Simulation summary

When ordered Ge0.5Si0.5O2 [P2/c, #13] is calculated with HSE06, the calculated band gap is 5.5 eV.
When Mg2HgTe3 [Cmc21] (temperature: 300) is calculated with Boltzmann equation in PET-MAD, on a structure that the potential relaxed and DFT didn't, the orientationally averaged κ_ph at T = 300 K from the BTE with MLIP force constants is 1.39 W/m·K, the lattice thermal conductivity along the most conductive direction at 300 K from the Boltzmann transport equation with a machine-learned potential is 1.72 W/m·K, the MLIP-BTE phonon thermal conductivity at 300 K, minimised over all directions is 1.11 W/m·K, the lattice thermal conductivity anisotropy ratio κ_max/κ_min at 300 K (BTE, machine-learned potential) is 1.55, the mean lattice contribution to the thermal conductivity at 300 K with all elements monoisotopic (Boltzmann equation, machine-learnt potential) is 1.41 W/m·K and the mean relative phonon linewidth at 300 K (BTE, machine-learning potential) is 2.35 %.
When Al2CS [R-3m, #166] (temperature: 300) is calculated with HSE06+D3, the κ_ph at 300 K along the most thermally conductive direction, from the BTE at the HSE06 level is 106.36 W/m·K, the κ_L,avg (300 K, isotopically pure, BTE, HSE06) is 74.02 W/m·K, the fractional four-phonon scattering rate Γ_4/Γ_tot of heat-carrying phonons at 300 K from the HSE06 Boltzmann transport equation (BTE) is 4.4 %, the thermal-conductivity-weighted median phonon mean free path at 300 K from HSE06 BTE calculations is 270.0 nm, the κ_lat (a axis, 300 K, HSE06 BTE) is 106.36 W/m·K and the κ_L along b at 300 K (BTE, HSE06) is 106.36 W/m·K.
We ran anisotropic Eliashberg theory in PBEsol on Mo3Tc2Si3 [I4/m] and found that its T_c obtained by solving the anisotropic Eliashberg equations is 15.3 K.
When BeGa2O4 [I-42d, #122] (temperature: 300) is calculated with Boltzmann equation in PET-MAD, on a structure that the potential relaxed and DFT didn't, the orientationally averaged κ_ph at T = 300 K from the BTE with MLIP force constants is 24.20 W/m·K, the lattice thermal conductivity along the most conductive direction at 300 K from the Boltzmann transport equation with a machine-learned potential is 25.82 W/m·K, the MLIP-BTE phonon thermal conductivity at 300 K, minimised over all directions is 23.39 W/m·K, the lattice thermal conductivity anisotropy ratio κ_max/κ_min at 300 K (BTE, machine-learned potential) is 1.10, the mean lattice contribution to the thermal conductivity at 300 K with all elements monoisotopic (Boltzmann equation, machine-learnt potential) is 24.67 W/m·K and the mean relative phonon linewidth at 300 K (BTE, machine-learning potential) is 0.62 %.
We ran r²SCAN on Cs2NaO9P3 [P2_13, #198] and found that its net magnetization is 0.0 μB per atom.
We ran r²SCAN on Si10Ta2W3 [C2/m, #12] and found that its ΔH_f is -0.3 eV/atom.
When AlO4Sb [Cmmm, #65] (temperature: 300) is calculated with r²SCAN, the lattice contribution to the c-axis thermal conductivity at 300 K from Boltzmann transport theory at the r2SCAN level is 58.44 W/m·K and the κ_lat/α_linear (r2SCAN, 300 K) is 9.73 MW/m.
When GaSn9 [I-4, #82] (wavelength: 633, thickness: 10) is calculated with r²SCAN, the plasma energy (minimum over polarisation directions) is 3.28 eV, the E_p,mid/E_p,max of the three principal plasma energies is 0.99, the photon-energy span of the optically clear window above the lowest-lying plasmon mode is 0.00 eV, the reflectance (633 nm) is 39 %, the Q_LSP (−ε′/ε″) at 633 nm is 0.00 and the L* value is 69.
We ran a learned potential, at 300 K with vibrations, on a structure that the potential relaxed and DFT didn't on Y4Cr2NbSbO14 [C2/m] and found that its volume at 300 K from a machine-learned potential including vibrational effects is 11.98 Å3/atom.
We ran r²SCAN on Al3CZr5 [P6_3/mcm, #193] and found that its ρ is 5.41 g/cc, its E_compound − E_competing phases is 61 meV atom⁻¹, its cohesive energy E_c is 5.77 eV/atom and its N(E_F) is 0.67 per eV per atom.
We ran GGA-PBEsol on LaSi2 [P6/mmm, #191] and found that its K_0 is 86 GPa.
When DyLuZn2Ga2 [P3m1] is calculated with r²SCAN, the ρ(300 K) is 17 μΩ·cm.
We ran r²SCAN on AlLa3O [Pm-3m, #221] and found that its ρ is 5.97 g/cc, its E_compound − E_competing phases is -32 meV atom⁻¹, its cohesive energy E_c is 5.10 eV/atom and its N(E_F) is 0.48 per eV per atom.
We ran r²SCAN on cubic GaP and found that its ΔH_f is -0.5 eV/atom. Experimentally, it has a formation enthalpy of -24.9 kcal/mol (sphalerite, 298 K, from cell with black phosphorus, emf).
When Ba3NbO6 [P1] is calculated with r²SCAN, the ρ is 5.70 g/cc, the E_compound − E_competing phases is 93 meV atom⁻¹ and the cohesive energy E_c is 5.82 eV/atom.
When Al3CrO6(0001) surface [R3, #146] is calculated with r²SCAN, the γ_surf is 1.8 J/m2.
We ran r²SCAN on Hg2Ga3 [I-43d] and found that its net magnetization is 0.0 μB per atom.
We ran HSE06 on Ba6PdTi2O11 [Immm] and found that its calculated band gap including spin-orbit coupling is 3.52 eV.
When MoN5NbSi2 [P3m1, #156] is calculated with r²SCAN, the ΔH_f is -1.0 eV/atom.
We ran r²SCAN on CdTe2(100) surface [Pa-3, #205] and found that its ionization energy is 4.8 eV.
When zinc-blende BSb (carriers: both) is calculated with PBEsol, with HSE06's band energies, the hole mobility along the highest-mobility axis (full matrix elements) is 2400 cm²/Vs, the hole weighted mobility μ_w (mobility × DOS mass^(3/2)) is 850 cm²/Vs, the hole momentum relaxation time is 420 fs, the p-type Seebeck coefficient magnitude predicted by that model for 10¹⁸ carriers/cm³ is 350 uV/K, the acoustic-phonon contribution to the hole resistivity, to the nearest 5% is 50 % and the density of states effective mass m*_d of holes from HSE06 bands is 0.51 mₑ.
We ran r²SCAN on Mn3Ni2Rh(11-20) surface [P-3m1, #164] and found that its γ_surf is 2.2 J/m2.
We ran r²SCAN on AlBe16Li3Pd4 [I-42m, #121] and found that its r2SCAN electron-phonon resistivity at 300 K in the lowest-resistivity direction, including any SOC correction is 14.72 μΩ·cm.